DFT results

ZrCu2Te3 (C2/m, No. 12) by PBEsol → calculated band gap 0.0 eV
WNiB2 (Pm, No. 6) by MS0 → density of states within about 0.4 eV of the Fermi level 0.369 states/eV per atom
RuWN (P2/m, No. 10) by r2SCAN → volume 12 Å³ per atom
Mo2GeSi3 (Cm, No. 8) by r2SCAN → formation energy -0.4 eV per atom
ZnTiMg (P4/nmm, No. 129), keeping the MgHfZn lattice by LDA → density of states within about 0.2 eV of the Fermi level 0.787 states/eV per atom
NaLiS (F-43m) by HSE06 → density 1.756 g/cm³, mean distance to the nearest neighbour 2.670 Å, lattice constant a 6.167 Å, mean distance from the Li site to its 4 nearest neighbours 2.670 Å
CaK2H3F (Immm, No. 71), +0.5% (001) biaxial strain by PBEsol → energy relative to the unstrained cell 0.126 meV/atom, mean in-plane stress, positive in tension 0.345 GPa
KSrPdAg (Amm2) by PBEsol → density of states within about 0.2 eV of the Fermi level 0.322 states/eV per atom, mean Fermi velocity 3.894 10⁵ m/s, shear modulus (Hill average) 12.45 GPa, Young's modulus (Hill average) 31.93 GPa, Drude plasma energy (mean over directions) 2.501 eV, resistivity times mean free path, ρλ (mean over directions) 40.90 10⁻¹⁶ Ω m²